* YScSe2 (space group R-3m): PBEsol bulk modulus 89 GPa